| Crystal | Space group | Theory | Remark | Mixing enthalpy with respect to P6/mmm Nb4Au3 and P6/mmm V4Au3 [meV per atom] |
|---|---|---|---|---|
| Au3V2Nb2 | P3m1 | DFT (LDA) | not the ground state; doubtful: it includes the strain energy of another functional's geometry | 24.85 |
| Au3VNb3 | P-6m2 | DFT-PBEsol | not the ground state; doubtful: two programs disagree under PBEsol | 49.81 |